DFT results

Compound  System  Theory  Remark  Result
pair of neutral F and I atoms in vacuum  state: lowest found, energy reference: free atoms  scalar-relativistic PBE0  not checked against measurements  interaction energy (0.2 Å apart) 8659.1 eV; interaction energy (0.25 Å apart) 5332.7 eV; interaction energy (0.3 Å apart) 3522.6 eV; interaction energy (0.35 Å apart) 2454.6 eV; interaction energy (0.4 Å apart) 1758.1 eV; interaction energy (0.45 Å apart) 1272.8 eV
pair of neutral Na and Sb atoms in vacuum  state: lowest found, energy reference: free atoms  scalar-relativistic r2SCAN  not checked against measurements  interaction energy (1.8 Å apart) 4.948 eV; interaction energy (2 Å apart) 2.194 eV; interaction energy (2.2 Å apart) 0.489 eV; interaction energy (2.4 Å apart) -0.538 eV; interaction energy (2.6 Å apart) -1.050 eV
pair of neutral Be and Cl atoms in vacuum  state: lowest found, energy reference: free atoms  scalar-relativistic r2SCAN  not checked against measurements  interaction energy (0.7 Å apart) 84.01 eV; interaction energy (0.8 Å apart) 56.10 eV; interaction energy (0.9 Å apart) 36.31 eV; interaction energy (1 Å apart) 21.97 eV; interaction energy (1.1 Å apart) 12.02 eV; interaction energy (1.2 Å apart) 5.398 eV
pair of neutral F and In atoms in vacuum  state: lowest found, energy reference: free atoms  scalar-relativistic r2SCAN  not checked against measurements  interaction energy (0.2 Å apart) 8194.5 eV; interaction energy (0.25 Å apart) 5047.3 eV; interaction energy (0.3 Å apart) 3305.8 eV; interaction energy (0.35 Å apart) 2289.9 eV; interaction energy (0.4 Å apart) 1650.0 eV; interaction energy (0.45 Å apart) 1204.5 eV
pair of neutral Sb and Cs atoms in vacuum  state: lowest found, energy reference: free atoms  scalar-relativistic Hartree-Fock  not checked against measurements  interaction energy (0.8 Å apart) 809.0 eV; interaction energy (0.9 Å apart) 519.7 eV; interaction energy (1 Å apart) 337.5 eV; interaction energy (1.1 Å apart) 225.1 eV; interaction energy (1.2 Å apart) 154.6 eV; interaction energy (1.3 Å apart) 108.7 eV
pair of neutral Ba and Au atoms in vacuum  state: lowest found, energy reference: free atoms  scalar-relativistic Hartree-Fock  not checked against measurements  interaction energy (0.9 Å apart) 576.8 eV; interaction energy (1 Å apart) 363.0 eV; interaction energy (1.1 Å apart) 230.2 eV; interaction energy (1.2 Å apart) 147.7 eV; interaction energy (1.3 Å apart) 96.06 eV; interaction energy (1.4 Å apart) 63.18 eV
pair of neutral C and Re atoms in vacuum  state: lowest found, energy reference: free atoms  scalar-relativistic r2SCAN  not checked against measurements; lacks spin-orbit coupling, which matters here  interaction energy (1.4 Å apart) -2.826 eV; interaction energy (1.5 Å apart) -4.962 eV
pair of neutral Al and Cs atoms in vacuum  state: lowest found, energy reference: free atoms  scalar-relativistic PBE0  not checked against measurements  interaction energy (0.6 Å apart) 793.3 eV; interaction energy (0.7 Å apart) 486.8 eV; interaction energy (0.8 Å apart) 305.4 eV; interaction energy (0.9 Å apart) 200.7 eV; interaction energy (1 Å apart) 138.4 eV; interaction energy (1.1 Å apart) 98.49 eV
pair of neutral K and Sr atoms in vacuum  state: lowest found, energy reference: free atoms  scalar-relativistic MP2  not checked against measurements  interaction energy (4 Å apart) 0.072 eV
pair of neutral Li and Mo atoms in vacuum  state: lowest found, energy reference: free atoms  scalar-relativistic r2SCAN  not checked against measurements  interaction energy (1.4 Å apart) 6.329 eV; interaction energy (1.5 Å apart) 4.704 eV; interaction energy (1.6 Å apart) 3.448 eV; interaction energy (1.8 Å apart) 1.638 eV; interaction energy (2 Å apart) 0.522 eV; interaction energy (2.2 Å apart) -0.152 eV
an isolated pair of neutral Al and Fe atoms  lowest electronic state found, relative to the separate atoms  scalar-relativistic ωB97M-V  not checked against measurements  interaction energy (0.15 Å apart) 11429.7 eV; interaction energy (0.2 Å apart) 6530.5 eV; interaction energy (0.25 Å apart) 4158.6 eV; interaction energy (0.3 Å apart) 2763.1 eV; interaction energy (0.35 Å apart) 1860.5 eV; interaction energy (0.4 Å apart) 1292.8 eV
pair of neutral Cu and Nb atoms in vacuum  state: lowest found, energy reference: free atoms  scalar-relativistic r2SCAN  not checked against measurements  interaction energy (0.3 Å apart) 7676.5 eV; interaction energy (0.35 Å apart) 5150.5 eV; interaction energy (0.4 Å apart) 3583.8 eV; interaction energy (0.45 Å apart) 2549.1 eV; interaction energy (0.5 Å apart) 1866.0 eV; interaction energy (0.6 Å apart) 1026.1 eV
an isolated pair of neutral Ru and Sb atoms  lowest electronic state found, relative to the separate atoms  scalar-relativistic LDA  not checked against measurements  interaction energy (0.35 Å apart) 8634.2 eV; interaction energy (0.4 Å apart) 5937.5 eV; interaction energy (0.45 Å apart) 4274.2 eV; interaction energy (0.5 Å apart) 3177.3 eV; interaction energy (0.6 Å apart) 1814.2 eV; interaction energy (0.7 Å apart) 1037.9 eV
an isolated pair of neutral Ti and Br atoms  lowest electronic state found, relative to the separate atoms  scalar-relativistic r2SCAN  not checked against measurements; r2SCAN's free Ti atom has a configuration that isn't the lowest in CCSD(T)  interaction energy (0.9 Å apart) 187.5 eV; interaction energy (1 Å apart) 120.1 eV; interaction energy (1.1 Å apart) 77.96 eV; interaction energy (1.2 Å apart) 51.35 eV; interaction energy (1.3 Å apart) 33.38 eV; interaction energy (1.4 Å apart) 20.97 eV
an isolated pair of neutral Al and Mo atoms  lowest electronic state found, relative to the separate atoms  scalar-relativistic CCSD(T)  not checked against measurements  interaction energy (0.6 Å apart) 599.3 eV; interaction energy (0.7 Å apart) 365.7 eV; interaction energy (0.8 Å apart) 236.5 eV; interaction energy (1 Å apart) 102.9 eV; interaction energy (1.1 Å apart) 66.69 eV; interaction energy (1.2 Å apart) 43.36 eV
pair of neutral Cu and Pb atoms in vacuum  state: lowest found, energy reference: free atoms  scalar-relativistic CCSD(T)  not checked against measurements; lacks spin-orbit coupling, which matters here  interaction energy (1.6 Å apart) 11.81 eV; interaction energy (1.8 Å apart) 3.438 eV; interaction energy (2 Å apart) -0.051 eV; interaction energy (2.2 Å apart) -1.419 eV